Compound & Space group & Case & Method & CBM depth below vacuum [eV] \\
\hline
Hf2SnSSe5 & Cm, No. 8 & 2D sheet, layer count 2 & LDA & 5.9 \\
NaMn3O6 & C2/m, No. 12 & (0 1 0) surface plane, film thickness 4.2 Å & r2SCAN+rVV10 & 5.3 \\
Na3ScF6 & P21/c, No. 14 & (0 0 1) surface plane, film thickness 8.1 Å & r2SCAN+D3(BJ) & 0.7 \\
Cs2MgCl4 & I4/mmm, No. 139 & (0 0 1) surface plane, film thickness 8.4 Å & N12-SX & 0.9 \\